Simulation summary

compound  system  functional  remark  total in-plane IR intensity per cell (both components added) [km/mol]
otherwise H-covered Si(110)  band of the Ge-H stretch of GeH3 bonded to Si (one mode per cell) at the reacting site after the step GeH4(g) → GeH3* + H* (at two bonded surface atoms (bare Si and bare Si)), 1.3 nm² cell  PBEsol  not checked against measurements; the product may have lower forms; rough, from few k-points  250